compound; symmetry; case; method; result
HfZrPb2O6; P4/mmm, tetragonal; -; SevenNet-l3i5 (machine-learned potential); "modulus of rigidity (Hill average) 77.57 GPa; VRH-averaged elastic modulus E 200.2 GPa; C11 257.3 GPa; C12 133.0 GPa; C13 87.40 GPa; C33 302.6 GPa"
La2O2Se; P-3m1; +0.5% biaxial strain in the (10-10) plane; GW (G0W0 from PBE); calculated E_gap 3.65 eV